First-principles data

When TiSiC2 in P-4m2, #115 is calculated with MACE-MPA-0 (machine-learned potential), the elastic stiffness constant C44 is 79.63 GPa, the polycrystalline Poisson's ratio ν (Hill average) is 0.340, the isotropic aggregate VP is 8.417 km s⁻¹, the shear sound speed (polycrystalline) is 4.144 km s⁻¹ and the ΘD (elastic) is 608.3 K. When Be2Zn4Se2TeS3 in Cm, #8 is calculated with DFT-PBEsol, the compression modulus is 72 GPa. When K2LiAs in R3m, #160 is calculated with DFT-PBEsol (remark: doubtful: two programs disagree under PBEsol), the volume per atom is 29.1 A^3/atom. We ran DFT-r2SCAN on MoPt2 in Immm, #71 (+1.6% (100) biaxial strain, out-of-plane dimension fixed) and found that its average nearest-neighbor distance ⟨dNN⟩ is 2.752 Å, its shortest Mo–X distance (X in the first shell) is 2.760 Å and its distance from molybdenum to the furthest atom in its first coordination sphere is 2.845 Å. We ran r2SCAN+D3(BJ)-ATM on AgLiSn2Br6 in R3, #146 and found that its static k value is 18.2. We ran MACE-MPA-0+D3(BJ) (machine-learned potential) on Li4Sn2Se3STe2 in P1 and found that its Voigt–Reuss–Hill shear modulus is 9.83 GPa, its modulus of elasticity (Hill average) is 26.35 GPa, its polycrystalline Poisson's ratio ν (Hill average) is 0.340, its isotropic aggregate VP is 3.098 km s⁻¹, its shear sound speed (polycrystalline) is 1.525 km s⁻¹ and its ΘD (elastic) is 172.4 K. We ran DFT-PBEsol on SrZnCdF6 in P312, #149 and found that its enthalpy of formation is -2.77 eV atom⁻¹. We ran r2SCAN+D3(BJ) on aluminum diboride in P6/mmm, #191 and found that its volume per atom is 8.3 A^3/atom. We ran DFT-PBEsol on strontium hexafluorogermanate in R-3m, #166 (remark: without LO-TO splitting) and found that its highest-frequency Γ mode without LO–TO splitting is 633 cm-1. We ran PET-OMat-S+D3(BJ) (machine-learned potential) on Sc2S2Se in R-3m, #166 (remark: without LO-TO splitting) and found that its highest-frequency Γ mode without LO–TO splitting is 351 cm-1. We ran DFT-PBEsol on CaAu2Ge2 in I4/mmm (on the lattice of CaPd2Ge2) and found that its ρph(300 K) in the ab plane is 19.76 μΩ-cm, its e-ph resistivity at 300 K (I ∥ c) is 10.76 μΩ-cm, its λep is 0.448 and its average distance an electron travels between collisions at 300 K is 9.488 nm. When Zr4V3CrGe4 in C2/m, #12 (at a pressure of 5 GPa) is calculated with optPBE-vdW, the volume per atom is 16.4 A^3/atom. We ran DFT (LDA) on OsAs4 in C2221 (remark: doubtful: the gap is so narrow that the bands may be inverted) and found that its me* is 0.53 m_0. When V5Ni in P2/m, #10 (under biaxial strain of +0.5% in the (001) plane) is calculated with DFT-HSE06, the calculated band gap is 0.00 eV. When In5Cu in P-3m1, #164 is calculated with DFT-PBEsol, the N(E) within ~0.2 eV of EF is 0.437 states/eV per atom, the free-carrier plasma energy averaged over all directions is 9.522 eV, the ab-plane unscreened plasma frequency is 9.521 eV, the c-axis unscreened plasma energy is 9.523 eV, the orientationally averaged ρλ figure of merit is 7.536 10⁻¹⁶ Ω m² and the basal-plane ρλ is 7.573 10⁻¹⁶ Ω m². We ran PBEsol+SOC on Hf3VCN3 in Pmmm, #47 and found that its calculated band gap is 0.00 eV. When NbSn in P213, #198 is calculated with optPBE-vdW, the volume per atom is 20.6 A^3/atom. We ran DFT (LDA) on strontium carbonate in R3m, #160 (ε_[0001] = -1.5%, uniaxial) and found that its calculated band gap is 4.39 eV. When tin carbide in P3m1, #156 (under biaxial strain of +0.8% in the (0001) plane) is calculated with DFT-PBEsol (remark: doubtful), the static k value is 14.2. We ran HISS on AgAu2PSe4 in I222, #23 (at a pressure of 1.5 GPa) (remark: without LO-TO splitting) and found that its highest-frequency Γ mode without LO–TO splitting is 467 cm-1. We ran HLE16 on RbCrTe2 in R3m, #160 and found that its magnetic moment per atom is 0.75 μB per atom. We ran optB88-vdW on K2CaSn2S4 in C2/m, #12 (remark: doubtful: it includes the strain energy of another functional's geometry) and found that its enthalpy of formation is -1.27 eV atom⁻¹. We ran SOGGA on BaTiN2 in I-42d, #122 and found that its hole conductivity effective mass (directional harmonic mean) is 0.688 m_0. When PdNiIn2 in P4/mmm, #123 is calculated with vdW-DF-cx, the volume per atom is 16.4 A^3/atom. We ran DFT (LDA) on MgCu2GeTe4 in I-42m, #121 (remark: doubtful: the gap is so narrow that the bands may be crossed or inverted) and found that its calculated minimum direct energy gap is 0.117 eV. We ran MACE-MPA-0 (machine-learned potential) on C15 LaCo2 and found that its enthalpy of formation is -0.05 eV atom⁻¹. When cubic magnesium hexafluorozirconate is calculated with DFT-r2SCAN, the enthalpy of formation is -4.00 eV atom⁻¹. We ran HSE06+D3 on 3R-MoSe2 in R3m (+0.5% uniaxial strain along [1-100]) and found that its volume per atom is 20.2 A^3/atom. We ran SevenNet-l3i5 (machine-learned potential) on chalcopyrite MgSiSb2 and found that its volume per atom is 31.1 A^3/atom. When InGa2B2P5 in R3m, #160 is calculated with DFT-PBEsol, the compression modulus is 94 GPa. We ran DFT-PBEsol on BaCaNiSbO6 in F-43m, #216 (remark: doubtful: the average over energy may be far from the value at the Fermi level itself, and can even change the other way) and found that its N(E) within ~0.4 eV of EF is 0.254 states/eV per atom. When CaLuSeS in R3m, #160 is calculated with DFT-PBEsol (remark: without LO-TO splitting), the highest-frequency Γ mode without LO–TO splitting is 284 cm-1.